[B3LYP-D4/C-PCM with 12 explicit outer waters] [NbO(C₂H₃O₂)(OH)₂(H₂O)] (solvent: water), octahedral, singlet, ligand bound by 2 carboxyl O; ligand, in any protonation state: acetate: ⟨r(Nb–O_carboxyl)⟩ = 2.237 Å, average niobium–oxo bond length = 1.750 Å, average Nb–O(hydroxide) bond length = 1.902 Å, average niobium–water bond length = 2.382 Å, n_HB donated to outer-shell waters = 4, H-bond count with outer waters (solute as acceptor) = 6
[r2SCAN meta-GGA] wz-Al₀.₇₅Sc₀.₂₅N:Ca,Ti with 8.33% Ca and 8.33% Ti as percentages of all cation sites, fully relaxed, single Al₂₈Sc₁₂Ti₄Ca₄N₄₈ SQS: ε_⊥(0) relative to c at fixed strain = 10.24, ε_∥(0) for E ∥ c at fixed strain = 14.21
[HSE06 on r²SCAN geometries] InGaZnO₄ (amorphous, low density, 5.24 g/cm³), O atom (bonded to 3 In and 1 Ga; 2.83 Å from the defect) at interstitial H (charge +1; as a hydroxyl; nearest metals Zn at 2.5 Å, Zn at 2.5 Å, In at 2.8 Å, In at 2.8 Å and Ga at 2.9 Å) (remark: such values missed their lab check; a learned potential made the glass; includes a lasting rearrangement of the glass): C_Q (e²qQ/h) of ¹⁷O = -1.47 MHz
[rev-vdW-DF2 with HSE06 band edges] alpha-arsenic(III) telluride, Liᵢ, chemical potentials referenced to the elemental phases (remark: a lower state may be missing; not checked against measurements): defect formation enthalpy with the Fermi energy at midgap = -1.14 eV, lowest-formation-energy charge state at midgap = 1 e